With DFT-r2SCAN, we obtain for the Sc-Ni-Be compound Sc₂Ni₃Be₁₄ (space group R3̄m, rhombohedral) a magnetization M of 0.0 μB per atom.
With r2SCAN+rVV10, we obtain for the potassium bismuth copper sulfide KBi₂CuS₄ (space group Cmc2₁, orthorhombic) a bulk elastic modulus of 38 GPa.